First-principles data

- α-cristobalite SiO2(101) with 4.9 single silanols per nm², reaction O-AlEt2* + H2O2 → O-AlEt(OOH)* + C2H6 (co-reactant's ligand exchange; following O-H* + AlEt3 → O-AlEt2* + C2H6; the grafted Al is bonded to one O and one OH of the surface), 1.63 nm² cell: HSE06-D3(BJ)//r2SCAN+rVV10 (remark: not checked against measurements; includes a rearrangement after desorption) desorption energy of the gaseous product -0.06 eV